{"compound": "TaFeSi (tantalum iron silicide)", "space_group": "Pnma", "method": "r²SCAN", "5d orbital population per Ta atom (occupied states)": 4.2, "mean energy of the filled tantalum 5d states measured from the Fermi level [eV]": -3.01, "3d orbital population per Fe atom (occupied states)": 6.8, "mean energy of the filled iron 3d states measured from the Fermi level [eV]": -2.80, "3p orbital population per Si atom (occupied states)": 3.1, "mean energy of the filled silicon 3p states measured from the Fermi level [eV]": -4.32}
{"compound": "Au3O4", "space_group": "P21/c", "method": "r²SCAN", "ρ × λ (worst axis) [×10⁻¹⁶ Ω m²]": 47.0, "spin polarization of the current [%]": -1}
{"compound": "LiSc₂Cl₆ (lithium scandium chloride)", "space_group": "R3", "method": "HSE06", "calculated E_gap [eV]": 1.8}
{"compound": "NbMoIrPt", "space_group": "Pmmm", "method": "r²SCAN", "mean Nb Bader volume [Å³]": 12.1, "mean Mo Bader volume [Å³]": 13.6, "mean Ir Bader volume [Å³]": 17.9, "mean Pt Bader volume [Å³]": 17.9}
{"compound": "Sc₉Al₃N₂ (scandium aluminum nitride)", "space_group": "P3̄m1", "method": "r²SCAN", "calculated E_gap [eV]": 0.0}
{"compound": "TaPd₂Pt intermetallic", "space_group": "I4̄m2", "method": "r²SCAN", "450 nm reflectance [%]": 53, "550 nm reflectance [%]": 52, "633 nm reflectance [%]": 52, "650 nm reflectance [%]": 52}
{"compound": "NpAu₂Si₂ (neptunium gold silicide)", "space_group": "I4/mmm", "method": "r²SCAN", "N(EF) including spin-orbit coupling [per eV per atom]": 0.26}
{"compound": "Co₂Sr₂Ge₂C", "space_group": "C2/m", "method": "r²SCAN", "G [GPa]": 38.2, "tensile modulus [GPa]": 95.1, "Poisson's ratio ν": 0.24, "calculated density [g/cm³]": 5.62, "hydrostatic bulk modulus [GPa]": 60.1, "universal anisotropic index": 1.2}
{"compound": "ScHf2NiCu2Al3", "space_group": "Amm2", "method": "r²SCAN", "electric field gradient Vzz at Cu [×10²¹ V/m²]": -3.57, "asymmetry parameter of the electric field gradient at Cu": 0.48, "Cu quadrupolar coupling constant CQ (absolute value) [MHz]": 19.0, "highest ν_NQR(Cu) [MHz]": 9.84}
{"compound": "CaCoCl₄ (calcium cobalt chloride)", "space_group": "Cmcm", "method": "r²SCAN+U+rVV10", "net spin moment [μB per atom]": 0.0}
{"compound": "AlAg₂AsS₄", "space_group": "P1", "method": "r²SCAN", "average Bader charge of Ag [e]": 0.44, "average Bader charge of Al [e]": 2.32, "average Bader charge of As [e]": 0.90, "average Bader charge of S [e]": -1.02}
{"compound": "GdPd₃As₂ (gadolinium palladium arsenide)", "space_group": "C2/m", "method": "r²SCAN", "4s orbital population per As atom (occupied states)": 1.6, "mean energy of the filled arsenic 4s states measured from the Fermi level [eV]": -12.04, "4p orbital population per As atom (occupied states)": 3.6, "mean energy of the filled arsenic 4p states measured from the Fermi level [eV]": -4.26}
{"compound": "BaTiO3", "space_group": "C2/m", "method": "r²SCAN", "b-axis hole effective mass [m_0]": 2.4, "hole mass along the a-axis [m_0]": 2.5, "out-of-plane hole effective mass (⊥ ab) [m_0]": 18}
{"compound": "AgAu4In", "space_group": "Cmmm", "method": "r²SCAN", "formation energy per atom [eV/atom]": -0.1}
{"compound": "Zr₃CBi", "space_group": "Cmmm", "method": "r²SCAN", "average Bader charge of Zr [e]": 1.24, "average Bader charge of C [e]": -2.29, "average Bader charge of Bi [e]": -1.41}
{"compound": "V₆SnGe (vanadium tin germanide)", "space_group": "Amm2", "method": "r²SCAN", "abs(m_spin) on V (SOC) [μ_B]": 0.82, "total spin magnetic moment with spin-orbit coupling [μB per formula unit]": 2.03}
{"compound": "Sc₃Rh₄Ge (scandium rhodium germanide)", "space_group": "P4/mmm", "method": "r²SCAN", "density of states at the Fermi level [per eV per atom]": 0.43}
{"compound": "SrPdAs", "space_group": "I41md", "method": "r²SCAN", "average Bader charge of Sr [e]": 1.43, "average Bader charge of Pd [e]": -0.61, "average Bader charge of As [e]": -0.82}
{"compound": "Cd(SH)Cl", "space_group": "Pmn21", "method": "r²SCAN shifted to the HSE06 gap", "refractive index na at 589 nm": 2.09, "index of refraction along b at a wavelength of 589 nm": 2.07, "index of refraction along c at a wavelength of 589 nm": 2.09}
{"compound": "Zr₆CoSn₂ intermetallic", "space_group": "P6̄2m", "method": "r²SCAN", "4d orbital population per Zr atom (occupied states)": 3.1, "mean energy of the filled zirconium 4d states measured from the Fermi level [eV]": -1.52, "3d orbital population per Co atom (occupied states)": 7.9, "mean energy of the filled cobalt 3d states measured from the Fermi level [eV]": -1.99, "5s orbital population per Sn atom (occupied states)": 1.3, "mean energy of the filled tin 5s states measured from the Fermi level [eV]": -7.84}
{"compound": "Sc₃CuGa₃ intermetallic", "space_group": "C2/m", "method": "r²SCAN", "bulk modulus [GPa]": 91}
{"compound": "Sc₂AgSi₂ (scandium silver silicide)", "space_group": "P4/mbm", "method": "r²SCAN", "λ_dip (reflectance) [nm]": 400, "reflectivity at the dip [%]": 38}
{"compound": "BaCuOsO5", "space_group": "C2/c", "method": "HSE06", "largest sphere-integrated Os moment magnitude [μ_B]": 0.79, "largest sphere-integrated Cu moment magnitude [μ_B]": 0.65}
{"compound": "ScPdAu", "space_group": "Cmcm", "method": "r²SCAN", "interband contribution to ε2 at 3 eV": 13, "interband contribution to ε2 at 5 eV": 7.5}
{"compound": "BaCu4Ga2", "space_group": "I4/mcm", "method": "r²SCAN", "Cu quadrupolar coupling constant CQ (absolute value) [MHz]": 13.0, "highest ν_NQR(Cu) [MHz]": 6.57, "electric field gradient Vzz at Ga [×10²¹ V/m²]": -5.70, "asymmetry parameter of the electric field gradient at Ga": 0.40, "Ga quadrupolar coupling constant CQ (absolute value) [MHz]": 23.6, "highest ν_NQR(Ga) [MHz]": 12.1}
{"compound": "AuAlS₂ (gold aluminum sulfide)", "space_group": "Cc", "method": "r²SCAN", "r2SCAN-calculated gap in the absence of spin-orbit effects [eV]": 1.73}
{"compound": "Ca₄Ag₂ZnGa intermetallic", "space_group": "R3̄m", "method": "r²SCAN", "density of states at the Fermi level [per eV per atom]": 0.47}
{"compound": "Co₄Y₃B₄C₃", "space_group": "I4/mmm", "method": "r²SCAN", "4d orbital population per Y atom (occupied states)": 1.9, "mean energy of the filled yttrium 4d states measured from the Fermi level [eV]": -3.29, "3d orbital population per Co atom (occupied states)": 7.8, "mean energy of the filled cobalt 3d states measured from the Fermi level [eV]": -2.08, "2p orbital population per B atom (occupied states)": 2.6, "mean energy of the filled boron 2p states measured from the Fermi level [eV]": -4.30}
{"compound": "RbKB₂F₈", "space_group": "R3̄m", "method": "r²SCAN", "atomic volume [Å³/atom]": 14}
{"compound": "Sn2ClF3", "space_group": "P213", "method": "r²SCAN", "5s orbital population per Sn atom (occupied states)": 1.8, "barycentre of the filled part of the Sn 5s band referenced to the valence band edge Ev [eV]": -3.41, "5p orbital population per Sn atom (occupied states)": 0.9, "barycentre of the filled part of the Sn 5p band referenced to the valence band edge Ev [eV]": -3.14, "3p orbital population per Cl atom (occupied states)": 5.5, "barycentre of the filled part of the Cl 3p band referenced to the valence band edge Ev [eV]": -1.64}
{"compound": "Ni₂RuIr intermetallic", "space_group": "Cm", "method": "r²SCAN", "interband contribution to ε2 at 0.5 eV": 132, "interband contribution to ε2 at 0.75 eV": 116, "interband contribution to ε2 at 1 eV": 89, "interband contribution to ε2 at 1.25 eV": 79, "interband contribution to ε2 at 1.5 eV": 67, "interband contribution to ε2 at 2 eV": 37}
{"compound": "Ta₃Mo₁₃ intermetallic", "space_group": "Amm2", "method": "r²SCAN", "bare conduction-electron plasma energy Ep [eV]": 7.17, "smallest principal value of unscreened ħω_p [eV]": 7.05, "lowest plasmon energy [eV]": 11.04, "Q_LSP (−ε′/ε″) at 633 nm": 0.03, "total solar absorptance of an opaque surface [%]": 34, "luminous transmittance of a 10 nm thick film [%]": 15}